First-principles data

aqueous-phase [Al(HO2)(H2O)5]2+, octahedral, singlet, ligand bound by 1 O, protonated at O; ligand, in any protonation state: peroxide by B3LYP-D4/C-PCM with no outer waters => Al–O(ligand) distance 1.829 angstrom, shortest Al–OH2 bond length 1.916 angstrom, greatest aluminum–oxygen bond length to an aqua ligand 1.939 angstrom
[Al(HSO3)(OH)(H2O)4]+ in aqueous media, octahedral, singlet, ligand bound by 1 O, protonated at O; ligand, in any protonation state: sulfite by B3LYP-D4/C-PCM with no outer waters => Al–O(ligand) distance 1.881 angstrom, bond distance between aluminum and the hydroxyl oxygen 1.817 angstrom, shortest Al–OH2 bond length 1.941 angstrom, greatest aluminum–oxygen bond length to an aqua ligand 1.964 angstrom